Formula, Space group, System, Theory, Remark, Result
"HfO2(-111) (monoclinic, hydroxylated, 2.3 terminal OH nm⁻² + 2.3 bridging OH nm⁻²)", -, "F atom (in F5Mo; bonded to Mo; one of 2 alike) of the adsorbed product of the step O-H* + MoF6 → O-MoF5* + HF, surface coverage 0.76 nm⁻²", r2SCAN ΔSCF on r2SCAN+rVV10 geometries, not checked against measurements; the product may have lower forms, F 1s CLS vs. Mo-bonded F in gas-phase MoF6 -3.37 eV; initial-state component of the F 1s binding energy shift with respect to F bound to Mo in gaseous MoF6 -2.09 eV; final-state relaxation contribution to the F 1s chemical shift from fluorine bonded to molybdenum in the free MoF6 molecule -1.28 eV
tetragonal PbTiO3(001) film (space group P4mm) between two short-circuited SrO-terminated SrRuO3(001) electrodes, -, "13 cation planes thick, ending in TiO2, cubic perovskite SrRuO3 strained to fit the film, abrupt single-domain model, polarity named as it started, planes counted from the interface that the polarization points away from", r2SCAN+rVV10, not checked against measurements; the film lost most of its polarization as it relaxed, DOS(E_F) of cation plane 13 0.016 per eV per cation
clean (110) surface of tungsten, -, "reaction HfCl4 → HfCl3* + Cl* at a full inhibitor layer of acetylacetone (enol) (bound by Hacac → C5H7O2* + ½ H2; 2.7 per nm²), simulation cell cross-section 1.48 nm²", optB88-vdW//r2SCAN+rVV10, "not checked against measurements; from a constrained structure, not a true saddle; the top may be a constrained point on the way into the layer", "TS energy relative to separated reactants 0.21 eV; transition-state energy difference between the inhibited and uninhibited surfaces (inhibited − uninhibited, each at its best site) 2.66 eV"
amorphous InGaZnO4 of low density (5.24 g/cm³), -, "O atom (bonded to 2 In, 1 Ga and 1 Zn; to 2 In and 1 Ga without the defect; 2.85 Å from the defect) at an O vacancy holding one H (charge +1; as H on metal; the missing O was bonded to 2 Ga and 1 Zn; nearest metals Ga at 1.7 Å, Zn at 1.8 Å, Ga at 2.8 Å, Zn at 3.4 Å and Ga at 3.7 Å)", r2SCAN, "not checked against measurements; a learned potential made the glass; the structure isn't a minimum in HSE06; includes a lasting rearrangement of the glass; without the cell's charged background, about 0.2 eV higher per unit of positive charge; with the core hole its sign may differ", "initial-state O 1s core-level shift (CLS) from the mean O binding energy in the defect-free film 0.31 eV; ΔE_B(O 1s, initial state) with respect to the same site in the defect-free cell 0.48 eV"
Si(111) surface with each topmost Si atom bonded to one H atom, -, "etch step (*Si)SiHF2 + H2O(g) → *SiH + SiHF2(OH)(g) (H2O breaking the last Si-Si back bond), supercell cross-section 1.15 nm²", HSE06-D3(BJ)//r2SCAN+rVV10 with a CCSD(T) cluster correction, r2SCAN+rVV10 missed its lab check on barriers, "activation barrier relative to the adsorbed reactants 1.49 eV; barrier height relative to the separated reactants 1.29 eV; reverse activation energy relative to the adsorbed products 2.49 eV; largest forward energy span between any two states of the reaction profile, including desorption 1.49 eV"
isolated slab with 5 metal-atom layers built from bulk ferroelectric Pca21 ZrO2 in the (111) orientation, -, "c-axis polarization, 46 Å² cell, 1 H2O added to each surface, 1 H⁺ relocated from the positively poled to the negatively poled surface", r2SCAN+rVV10, not checked against measurements; sensitive to the arrangement of H; the k-mesh can miss a band edge, ionisation energy E_I on the P+ side 6.52 eV; ionisation potential at the negatively polarised face 6.50 eV; E_vac − E_CBM at the positive polar face 2.43 eV; depth of the conduction band minimum below the vacuum level of the negative polar face 2.41 eV; calculated E_gap (counting any surface states) 4.09 eV
bare Ru(0001), -, "reaction Ru(tmm)(CO)3 → C7H5O3Ru* + H* (by C-H scission; Ru(tmm)(CO)3 = tricarbonyl(trimethylenemethane)ruthenium) at a full inhibitor layer of bis(dimethylamino)dimethylsilane (bound by SiMe2(NMe2)2 → SiC6H17N2* + ½ H2; 1.9 per nm²), 1.57 nm² cell", r2SCAN+rVV10, "an unconfirmed saddle; the inhibitors move aside, over an unknown barrier", "d_TS(C–H), reacting atoms 1.56 Å; d_TS(H–Ru), reacting atoms 1.66 Å; d_TS(C–Ru), reacting atoms 2.17 Å"
gaseous (tert-butylimido)tris(ethylmethylamido)tantalum (Ta(NtBu)(NEtMe)3), -, "N atom (bonded to 2 C and Ta; one of 3 alike), free molecule", r2SCAN+rVV10, -, shortest N–C bond 1.45 Å; length of the longest nitrogen–carbon bond 1.46 Å; N–Ta bond length 1.99 Å
the gas-phase reaction Hf(OMe)4(PH3) → Hf(OMe)4 + PH3, -, -, r2SCAN-D4//PBE0-D3(BJ), not checked against measurements, bond dissociation enthalpy (BDE) at 298 K 13.4 kJ mol⁻¹
polar o-Hf0.5Zr0.5O2 with 6.25% of the cations replaced by La and 1.56% of the O sites left vacant as compensation, -, "zero external stress, one Hf15Zr15La2O63 SQS supercell, one domain, index 1 for the long axis and 3 for the polar axis, pointing along P relative to fluorite", r2SCAN, not checked against measurements, C11 334 GPa; C22 362 GPa; C33 366 GPa; C23 122 GPa; C13 103 GPa; C12 129 GPa
a-HfO2-coated a-InGaZnO4, -, Zn atom (bonded to 4 O at 1.88 to 2.16 Å; 6.1 Å into the amorphous InGaZnO4 from the interface) in a stack, PBEsol ΔSCF on HSE06 geometries, atoms' shifts narrowly missed their lab check; one small model of the interface, "Zn 2p chemical shift from the average binding energy in the bulk-like region of the amorphous InGaZnO4 0.33 eV; Zn 2p binding-energy shift in the initial-state approximation, referenced to the mean line inside the amorphous InGaZnO4 layer 0.57 eV; final-state (relaxation) component of the Zn 2p chemical shift referenced to the mean peak position inside the amorphous InGaZnO4 -0.24 eV"
"Rh(211) surface reaction step Al(CH3)3Cl(s) + Rh(CO)2(s) → Al(CH3)2Cl(s) + Rh(CH3)(CO)2(s), with (s) denoting an adsorbed surface species", -, -, rev-vdW-DF2, this method puts whole depositions too far uphill; a pose with a barely broken bond is lower, "surface reaction energy ΔE, each adsorbate in its own cell -1.39 eV"
4H-SiC, -, "Mg_Si-C_i, 4H polytype, charge 0, C1 symmetry, local vibrational mode: the 2nd highest of 2, an asymmetric Si-C-Si stretch, in a phonon gap", r2SCAN, "its lab check passed, but had no case like this; the structure may be metastable in r2SCAN", harmonic isotope shift ν(¹³C) − ν(¹²C) for substitution of the defect C atom -13.6 cm⁻¹
pristine (110) facet of Mo, -, "ordered monolayer of the phosphonic acid C10H6F17O3P (R-PO(OH)2 → RPO3* + H2, R = 1H,1H,2H,2H-perfluorodecyl), molecular coverage 3.58 nm⁻², 1 per periodic cell", rev-vdW-DF2, this kind of calculation missed its lab check; such tilts were far too large, polar angle of the tail axis measured from the substrate normal 13 degrees
SiON wet-etch step in which F⁻ cleaves the Si-N bond of the model cluster Si(OSiH3)2(OH)-NHSiH3 in water, -, "3 additional explicit H₂O, etchant at 1 mol L⁻¹, associative reaction path", r2SCAN-D4/SMD//B3LYP-D4, this method missed its lab check, Int3 adduct free energy vs. free reactants (25 °C) 33.7 kJ mol⁻¹; Gibbs free energy change from the separated reactants to the product complex at 25 °C -1.1 kJ mol⁻¹
cleavage of the Hf–O bond by aqueous F⁻ in the Hf(OH)3-OHf(OH)3 cluster model of HfO2, -, "no further explicit waters, etchant at 1 mol/L, a path on which the metal first binds the new group", ωB97M-V/SMD//B3LYP-D4, "this method missed its lab check; includes the metal's uptake of water; the metal may hold too few waters; with so few waters the separated reactants lie too high, so the etchant seems too reactive; forms with a further bridge, which can be much lower, were left out", "relative electronic energy of the pre-reactive complex (separated reactants set to zero) -71.1 kJ mol⁻¹; electronic energy of the first transition state (Hf-F bond formation) relative to the separated reactants -65.8 kJ mol⁻¹; first-intermediate electronic energy (after the metal binds a new group other than water, before bond cleavage) referenced to the reactants at infinite separation -145.7 kJ mol⁻¹; ΔE_elec of the H-transfer transition state TS2 vs. separated reactants -27.2 kJ mol⁻¹; ΔE_el of INT2 vs. separated reactants (scissile bond intact, new non-aqua ligand on the metal) -92.4 kJ mol⁻¹; ΔE(TS3, Hf–O cleavage) relative to isolated reactants -41.1 kJ mol⁻¹"
w-Al0.75Sc0.25N:B with B at 8.33% of cation sites, -, "(0001) film, in-plane biaxial strain +2%, a single quasi-random Al32Sc12B4N48 configuration", LDA, the same calculation in r2SCAN+rVV10 missed its lab check, kt2 (electromechanical coupling) 32.1 %
the aqueous cleavage of the Si-H bond of Si(OSiH3)3-H (a cluster model of silicon's native oxide) by HF with acetic acid, -, "3 further explicit waters, etchant at 1 mol/L, its parts already together, associative path", r2SCAN-D4/SMD//B3LYP-D4, this method missed its lab check, Δ‡G at 25 °C (greatest increase from the reactants or any preceding local minimum) 63.7 kJ mol⁻¹; common logarithm of the transition-state theory (TST) rate per bond per second with 1 molar pre-associated etchant at 25 °C 1.6
WC, "P-6m2, No. 187", "O randomly substituted for C, defect-to-lattice-site ratio 5.9:100, corresponding to 12% of the carbon positions", PBEsol, -, typical O–O nearest-neighbor distance 2.87 Å; typical nearest-neighbor distance from O to C 2.82 Å; typical nearest-neighbor distance from O to W 2.20 Å; typical C–C nearest-neighbor distance 2.83 Å; typical nearest-neighbor distance from C to W 2.17 Å; typical W–W nearest-neighbor distance 2.81 Å
"magnesium-doped ZrO2, monoclinic P21/c polymorph, 3.12% cation-site substitution, 1.56% of O sites vacant as compensation", -, "polar-phase (001) in-plane lattice, ε_∥ = -1%, this phase in its lowest-energy epitaxial orientation, single quasirandom Zr31MgO63 supercell", r2SCAN+rVV10, -, mean BEC of Mg 2.28 e; mean BEC of Zr 5.27 e; mean BEC of O -2.63 e
"aqueous Ge–H oxidation of germanium, modeled as a GeH(GeH3)2-H cluster, with H2O2 as the oxidant", -, "no further explicit waters, etchant at 1 mol/L, one-step oxidation", ωB97M-V/C-PCM//B3LYP-D4, this method missed its lab check, Gibbs free energy of the reactant complex relative to the separated reactants at 25 °C 34.2 kJ mol⁻¹; Gibbs free energy change from the separated reactants to the product complex at 25 °C -328.7 kJ mol⁻¹
amorphous In-Zn oxide (In:Zn = 5:1), -, "Zn atom (neighbours O at 1.82, 1.91, 1.99 and 2.25 Å; nearest metal Zn at 2.88 Å; 2.77 Å from the defect) at interstitial H (charge +1; as a hydroxyl; nearest metals Zn at 2.6 Å, In at 2.7 Å, Zn at 2.8 Å, In at 2.9 Å and In at 3.2 Å)", r2SCAN ΔSCF, "not checked against measurements; a learned potential made the glass; without the cell's charged background, about 0.2 eV higher per unit of positive charge", "E_B(Zn 2p) − ⟨E_B(Zn 2p, defect-free film)⟩ 0.57 eV"
beta-Si3N4, "P63/m, No. 176", "Se_N center, N sublattice position coordinated by 3 Si atoms, mean separation 1.74 Å, total spin magnetization 1 μB (charge state -2), 0 μB (charge state -3)", HSE06, it has rearranged away from the named sites; one charge is never the lowest (negative U), (2-/3-) charge transition level above the VBM 4.42 eV; (2-/3-) charge transition level below the CBM 1.34 eV
bare (100) face of TiN, -, "TiCl4 adsorbed on a full inhibitor layer of acetic acid (bound by AcOH → C2H3O2* + ½ H2; 5.6 per nm²), less one molecule per cell,, 1.78 nm² supercell, gas pressure 10 Pa", transition-state theory on optB88-vdW//r2SCAN+rVV10, not checked against measurements; with estimated vibrations, "lg θ_eq for molecular adsorption at 250 °C, with no reactions considered 0.0"